Crystal; Symmetry; Case; Functional; Remark; Result
monoclinic hafnium oxide; P2_1/c; C–N defect pair (CO–NO), charge 0, spin 1/2, on the O site with 4 Hf at a mean 2.20 Å and the O site with 3 Hf at a mean 2.08 Å, about C1 symmetry, nucleus: O with 3 Hf at 2.02 to 2.14 Å, 2.92 Å from the atom with the most spin; r²SCAN on HSE06 geometries; "this charge is never the stable one; the sign means little, as η is near 1"; e²qQ/h for ¹⁷O -0.46 MHz
alpha-quartz silica; -; As–O defect pair (As_Si–O_i), charge 0, spin 1/2, about C1 symmetry, nucleus: O with 1 Si at 1.62 Å and 1 As at 1.78 Å, 2.2 Å from the atom with the most spin; r²SCAN on HSE06 geometries; -; "e²qQ/h for ¹⁷O -6.01 MHz; N↑ − N↓ in the atom's Voronoi cell 0.181 electrons"